orthorhombic HfCrSi (Pnma, #62), (101) surface plane by r2SCAN => work function φ 3.86 eV
NaCl-type HoP, (100) surface plane by r2SCAN+rVV10 => work function φ 4.18 eV
tetragonal Mo3B2 (P4/mbm, #127), (201) surface plane by r2SCAN => work function φ 4.69 eV
rock-salt VH (Fm-3m, #225), (110) surface plane by r2SCAN => work function φ 4.23 eV
rhombohedral TlAgO2 (R-3m, #166), (11-20) surface plane by r2SCAN+rVV10 => work function φ 5.30 eV
NbMo4Si3 (I4/mcm), (321) surface by r2SCAN => work function φ 4.28 eV
hexagonal BaNi3Si2 (P6_3/mmc, #194), (0001) surface plane, spin polarisation off by r2SCAN => work function φ 2.11 eV
Zr2N (P42/mnm), (211) surface by PBEsol => work function φ 3.22 eV
α-Zr (P6_3/mmc, #194), (11-22) surface plane by r2SCAN => work function φ 3.72 eV [experiment: Zr (P63/mmc): work function = 4 eV]
Ca2AuSi3 (Fmmm), (010) surface by r2SCAN => work function φ 2.06 eV
tetragonal ZrCuSiAs (P4/nmm, #129), (110) surface plane by r2SCAN+rVV10 => work function φ 4.26 eV
orthorhombic Sc2HfS4 (Cmmm, #65), (201) surface plane by r2SCAN+rVV10 => work function φ 3.56 eV